Simulation summary

At the PBE+D3(BJ) level, an atomically thin sheet of 6R-PbI2 (4 ML) shows an E_vac − E_VBM of 6.12 eV.